Computed values

formula & space group & case & method & remark & spin density integrated over the atom's Voronoi cell [electrons] \\
\hline
4H-CSi & P6$_{3}$mc & Au$_\text{Si}$, 4H polytype, charge -2, spin 1/2, on the hexagonal site of Si, about Cs symmetry, nucleus: Si with 4 C at 1.80 to 1.91 Å, 3.07 Å from the atom with the most spin, mean of 2 alike & PBEsol on HSE06 geometries & - & 0.010 \\
HfO2 & Pca21 & Mg on Hf's site next to Sc on Hf's site, charge 0, spin 1/2, about C1 symmetry, nucleus: Hf with 7 O at 2.03 to 2.26 Å, 4.61 Å from the atom with the most spin & r2SCAN on HSE06 geometries & a lower, rearranged state exists; the electron may be partly the host's own & 0.001 \\